Simulation summary

Ni3Pt4 [R3, No. 146] was studied in DFT (PBEsol), where its V/N equals 13.2 Å³/atom.

Ti2AlSi3 (001) [Amm2, No. 38] was studied in RPBE, where its DFT-RPBE adsorption energy E_ads of N equals -0.41 eV.